- tetragonal AgCNH2S2 in I-42d: HSE06 hybrid DFT electronic permittivity 4.69, refractive index 2.17, birefringence 0.131, reflectance below the gap 0.136, electronic polarisability 12.9 Å³ per formula unit